First-principles data

According to HSE06, Sr2PdAg [P4/mmm, #123] has a calculated electronic band gap of 0.00 eV.
According to LDA, PbZn7O8 [P3m1, #156] has a calculated electronic band gap of 1.29 eV.
According to SCAN+rVV10, NiAgPd2Au2 [P3m1] has a calculated electronic band gap of 0.00 eV.
According to HSE06+D3(BJ), Ag2SnCl6 [R-3, #148] (biaxially strained by -3% in the (0001) plane, cell otherwise fixed) has a calculated electronic band gap of 3.28 eV.
At the HSE06 level, Sr3SnGe5P6 [Cm, #8] (in the unit cell of Ca3SnGe5P6) (remark: doubtful: so small a gap may close between the k-points) shows a calculated electronic band gap of 0.02 eV.
According to HSE06, BaSiV2O8 [P-3m1, #164] has a calculated electronic band gap of 4.47 eV.
At the mTASK level, ordered Hf0.5Zr0.5S1.75Se0.25 [P3m1, #156] (+1% uniaxial deformation along [0001]) shows a calculated electronic band gap of 1.29 eV.
At the HSE06 level, Cu2ZnGeS3Te [Aem2] shows a calculated electronic band gap of 0.68 eV.